Simulation summary

| Compound | System | Functional | Remark | Result |
|---|---|---|---|---|
| a bilayer of HfSSe (S-Hf-Se from the bottom) on GaSe with its upper layer shifted 5/12 of the cell's long diagonal from AbbA AcB stacking | sites lettered from the bottom, anions in capitals, strained to a common lattice, AbbA BaC is at 1/3 | r²SCAN+rVV10 | not checked against measurements | energy relative to AbbA BaC stacking 5.75 meV per unit cell; interlayer spacing between the facing atomic planes 3.272 Å; electrostatic potential step (vacuum above minus below) -92.3 mV |
| an antiparallel bilayer of MgCl2 on GaS with its upper layer shifted 7/12 of the cell's long diagonal from AbbA AcB stacking | sites lettered from the bottom, anions in capitals, strained to a common lattice, AbbA BaC is at 1/3 | r²SCAN+rVV10 | not checked against measurements | energy relative to AbbA BaC stacking 7.35 meV per unit cell; interlayer spacing between the facing atomic planes 3.231 Å; electrostatic potential step (vacuum above minus below) 93.8 mV |
| single-layer GaSe covered by an antiparallel CdCl2 monolayer in the AbbA AcB arrangement | site order bottom to top, uppercase = anion, coherently strained layers | r²SCAN+rVV10 | not checked against measurements | energy relative to AbbA BaC stacking 61.26 meV per unit cell; interlayer spacing between the facing atomic planes 3.808 Å; electrostatic potential step (vacuum above minus below) 13.2 mV |
| bilayer of SnSSe (S-Sn-Se from the bottom) on GaSe with its upper layer shifted 5/12 of the cell's long diagonal from AbbA AcB stacking | sites lettered bottom to top, anions in capitals, strained to a common lattice, AbbA BaC at 1/3 | r²SCAN+rVV10 | not checked against measurements | energy relative to AbbA BaC stacking 8.83 meV per unit cell; interlayer spacing between the facing atomic planes 3.233 Å; electrostatic potential step (vacuum above minus below) 225.7 mV |
| bilayer of ZrSSe (S-Zr-Se from the bottom) on GaSe midway between AbbA BaC and AbbA CbA stacking | site order bottom to top, uppercase = anion, coherently strained layers | HSE06-D3(BJ) on r²SCAN+rVV10 geometries | not checked against measurements; sensitive to the layer spacing, which this method didn't relax | energy relative to AbbA BaC stacking 11.33 meV per unit cell |